DFT results

[TASK] O vacancy with 2 H atoms added near the interface between orthorhombic Hf0.5Zr0.5O2(100) and amorphous SiO2, d_int = 5.7 Å (in a-SiO2, from interface #1) (remark: one site in one model; a metastable level in HSE06; the passivant doesn't stay bonded at the defect; includes a wider rearrangement of the stack; the same calculation in HSE06 missed its lab check): transition level above valence band of orthorhombic Hf0.5Zr0.5O2 (+4/+3) = 1.05 eV
[DFT (r2SCAN)] an O vacancy near the interface of orthorhombic Hf0.5Zr0.5O2(100) on amorphous Al2O3, 2.1 Å into the orthorhombic Hf0.5Zr0.5O2 from interface 2, at a site bonded to 1 Hf + 2 Zr (remark: one site in one model; the same calculation in HSE06 missed its lab check): transition level above valence band of orthorhombic Hf0.5Zr0.5O2 (+2/+1) = 2.72 eV, transition level above valence band of orthorhombic Hf0.5Zr0.5O2 (+1/0) = 3.19 eV, transition level above valence band of orthorhombic Hf0.5Zr0.5O2 (0/-2) = 4.27 eV